Calculated properties

P-for-Ru substitution at the CSL interface of RuAl(110) and 3C-SiC(111) (Si-terminated), solute coverage 1 atom per 1.64 nm², 13:20 coincidence cell, 16.1° rotation, SiC strained 0.8% and -1.3% by DFT (PBEsol) (remark: the same calculation in r2SCAN missed its lab check; an idealized interface, with no sites tried inside the SiC) -> Rice-Wang ΔW_sep per solute, solute retained on the cleaved RuAl surface (< 0 embrittling) -1.11 eV
O at the Cu(111)/bcc Ta(110) coincidence interface, A = 0.78 nm² per solute, coincidence lattice of 14:10 surface meshes, azimuthal rotation 10.2°, Ta strained by 3.1% and -2.7% by DFT (r2SCAN) (remark: this method missed its lab check; an idealized interface, with no sites tried inside the Ta; the conductor would break within itself first) -> change in ideal work of separation per segregant atom, Rice-Wang thermodynamic model, segregant on the Ta fracture surface (negative if embrittling) -0.96 eV, change in work of separation per unit area (solute on the Ta fracture surface) -0.20 J/m²
Cl substituting for Al at the (112)[1-10] symmetric tilt grain boundary in θ-CuAl2, one solute atom per 0.83 nm² by RPBE (remark: not checked against measurements; the fracture surfaces are metastable) -> change in ideal work of separation per segregant atom, Rice-Wang thermodynamic model, segregant at its most favourable site on either fracture surface (negative if embrittling) -2.86 eV
interstitial B at the coincidence interface of tetragonal MoSi2(110) with Si-terminated 3C-SiC(111), one solute atom per 0.71 nm², matched at 4:9 surface cells, rotated by 0.1°, SiC strained by -2% and -2.3% by DFT (r2SCAN) (remark: this method missed its lab check; an idealized interface, with no sites tried inside the SiC; a lower, rearranged form isn't counted; includes a transfer of charge that parted faces wouldn't have) -> Rice-Wang ΔW_sep per solute, solute retained on the cleaved SiC surface (< 0 embrittling) -1.30 eV, ΔW_sep/A, solute on the SiC fracture surface -0.29 J/m²
bcc W Σ3 (111)[11̄0] symmetric tilt grain boundary containing B solute, solute coverage of one atom per 0.70 nm² by DFT (PBEsol) (remark: only its sign in r2SCAN was checked against measurements) -> change in ideal work of separation per segregant atom, Rice-Wang thermodynamic model, segregant at its most favourable site on either fracture surface (negative if embrittling) 1.24 eV
Zn at the fcc Cu Σ13 (320)[001] symmetric tilt boundary, solute coverage of one atom per 0.69 nm² by DFT (PBEsol) (remark: only its sign in r2SCAN was checked against measurements) -> Rice-Wang strengthening energy per solute atom (positive = strengthening, negative = embrittling), solute left at its as-cleaved site -0.14 eV
Sc at the Σ9 (114)[1-10] symmetric tilt grain boundary in bcc Mo, one solute atom per 0.84 nm² by RPBE (remark: only its sign in r2SCAN was checked against measurements) -> change in ideal work of separation per segregant atom, Rice-Wang thermodynamic model, segregant at its most favourable site on either fracture surface (negative if embrittling) -0.10 eV
interstitial N at the coincidence interface of tetragonal MoSi2(110) with N-terminated WC-type TaN(0001), solute coverage 1 atom per 0.71 nm², 4:9 coincidence cell, 0.1° rotation, TaN strained 2.8% and 2.5% by DFT (PBEsol) (remark: the same calculation in r2SCAN missed its lab check; an idealized interface, with no sites tried inside the TaN; the fracture surfaces are metastable) -> Rice-Wang ΔW_sep per solute, solute retained on the cleaved MoSi₂ surface (< 0 embrittling) -0.49 eV
As on the Si site at the (011) twin boundary in C54 TiSi₂, A = 1.13 nm² per solute, unit cell set with c > b > a by DFT (r2SCAN) (remark: not checked against measurements) -> Rice-Wang strengthening energy per solute atom (positive = strengthening, negative = embrittling), solute left at its as-cleaved site -0.81 eV, change in ideal work of separation per area, solute remaining where cleavage leaves it -0.11 J/m², solute segregation energy to the free surface of TiSi₂, substitutional bulk reference, no migration to another surface site after cleavage (negative favours segregation) -0.82 eV
Mg located at the Σ5 (001) twist grain boundary of fcc Rh, solute coverage of one atom per 0.72 nm² by RPBE (remark: only its sign in r2SCAN was checked against measurements) -> change in ideal work of separation per segregant atom, Rice-Wang thermodynamic model, segregant at its most favourable site on either fracture surface (negative if embrittling) -0.22 eV
S substituting for Si at the Σ5 (310)[001] symmetric tilt grain boundary in fluorite CoSi2, one solute atom per 0.89 nm² by RPBE (remark: not checked against measurements; the host has moments that may be an artifact; the fracture surfaces are metastable) -> change in ideal work of separation per segregant atom, Rice-Wang thermodynamic model, segregant at its most favourable site on either fracture surface (negative if embrittling) -1.18 eV
(101) twin boundary of MnP-structure NiSi doped with O on an interstitial site, solute coverage of one atom per 1.01 nm² by RPBE (remark: not checked against measurements; the fracture surfaces are metastable) -> change in ideal work of separation per segregant atom, Rice-Wang thermodynamic model, segregant at its most favourable site on either fracture surface (negative if embrittling) -2.15 eV
As-for-Si substitution at the Si-terminated CoSi₂(111)/N-terminated TaN(0001) (WC-type) CSL interface, solute coverage 1 atom per 0.86 nm², 7:12 coincidence cell, 10.9° rotation, TaN strained -2.2% and -2.2% by DFT (PBEsol) (remark: the same calculation in r2SCAN missed its lab check; an idealized interface, with no sites tried inside the TaN; a lower structure may exist; the clean interface may be only metastable; the conductor would break within itself first; the fracture surfaces are metastable) -> Rice-Wang ΔW_sep per solute, solute retained on the cleaved CoSi₂ surface (< 0 embrittling) -1.07 eV
interstitial O at the coincidence interface of Al3Sc(111) with Si-terminated 3C-SiC(111), solute coverage 1 atom per 1.16 nm², 4:13 coincidence cell, 13.9° rotation, SiC strained 4.1% and 4.1% by DFT (PBEsol) (remark: the same calculation in r2SCAN missed its lab check; an idealized interface, with no sites tried inside the SiC; the conductor would break within itself first; includes a transfer of charge that parted faces wouldn't have) -> Rice-Wang ΔW_sep per solute, solute retained on the cleaved SiC surface (< 0 embrittling) 0.47 eV
S at the Ir(111)/bcc Ta(110) coincidence interface, A = 0.77 nm² per solute, coincidence lattice of 6:5 surface meshes, azimuthal rotation 19.5°, Ta strained by 0.8% and -1.3% by RPBE (remark: the same calculation in r2SCAN missed its lab check; an idealized interface, with no sites tried inside the Ta; the conductor would break within itself first) -> change in ideal work of separation per segregant atom, Rice-Wang thermodynamic model, segregant on the Ta fracture surface (negative if embrittling) -4.45 eV
Cl on the Sc site at the coincidence interface between Al₃Sc(111) and O-terminated α-quartz SiO₂(0001), solute coverage 1 atom per 0.87 nm², 3:4 coincidence cell, 30° rotation, SiO₂ strained 1.7% and 1.7% by RPBE (remark: the same calculation in r2SCAN missed its lab check; an idealized interface, with no sites tried inside the SiO2; the partner has distorted; a lower structure may exist; the conductor would break within itself first; the fracture surfaces are metastable; the bare oxygen-rich face may have a lower form) -> Rice-Wang ΔW_sep per solute, solute retained on the cleaved Al₃Sc surface (< 0 embrittling) -1.15 eV